Calculated properties

The initial uptake of RuO4 after the inhibitor benzotriazole (100 Pa; a full layer wherever it stays) on bare (100) face of TiN vs. amorphous SiO2 with 4.1 OH per nm² (p_precursor = 10 Pa) was studied in transition-state theory on rev-vdW-DF2//r2SCAN+rVV10 (no better than guessing on published processes) (remark: this method missed its lab check on sticking probabilities; first steps on ideal surfaces, not a film's selectivity; one patch of a glass that a learned potential made; the limits are for a further step that takes 1 s or no time; the slab has a lower form; this approach missed its lab check on selectivity; uptake on SiO2 may be too low; uptake on TiN(100) is rough), where its lower bound on log₁₀(r_TiN(100)/r_SiO2) at 150 °C equals 0.2, its lower bound on log₁₀(r_TiN(100)/r_SiO2) at 250 °C equals -0.2, its lower bound on log₁₀(r_TiN(100)/r_SiO2) at 350 °C equals -2.0, its upper bound on log10(r_TiN(100)/r_SiO2) at 150 °C equals 3.1, its upper bound on log10(r_TiN(100)/r_SiO2) at 250 °C equals 4.6 and its upper bound on log10(r_TiN(100)/r_SiO2) at 350 °C equals 5.8.